Simulation summary

| Crystal | Symmetry | Case | Method | Remark | Conduction-band effective mass [mₑ] |
|---|---|---|---|---|---|
| trigonal AlB2P3 | No. 156 | - | PBE | doubtful: the gap is so narrow that the bands may be inverted | 0.38 |
| tetragonal SiWO5 | No. 107 | at 8 GPa | PBEsol | doubtful | 1.02 |
| monoclinic Al2Hf2O7 | No. 12 | - | r2SCAN | - | 0.60 |
| GaAl2B2As5 | Imm2 | -2% uniaxial strain along [100] | r2SCAN | - | 0.35 |
| orthorhombic KScHf2O6 | No. 25 | - | LAK | - | 0.91 |
| Pb2ZrHfO6 | P4/mmm | - | PBE | doubtful | 0.26 |
| Sr2AlNbO6 | P4/mmm | +1.5% uniaxial strain along [100] | r2SCAN | doubtful | 0.44 |
| cubic PbHfO3 | - | - | PBEsol | - | 0.26 |